* c-Si, Cu at a substitutional site, in its lowest form at each charge: DFT-HSE06 (remark: the spin is unsure; it may have changed its form) E_form(ε = +1%) − E_form(ε = 0), uniaxial σ ∥ [110], q = 0, lowest-energy orientation -67 meV
* C in Fd-3m, Se on C's site, in its lowest form at each charge: DFT-HSE06 (remark: it may have changed its form) E_form(ε = +1%) − E_form(ε = 0), uniaxial σ ∥ [110], q = 0, lowest-energy orientation -716 meV